DFT results

Calculations on the InPb4Te5(110) surface (space group #139) (6.4 Å thick film) with DFT (PBEsol) yield a mean density of states in a window of roughly ±0.2 eV centred on EF of 0.217 states/eV per atom.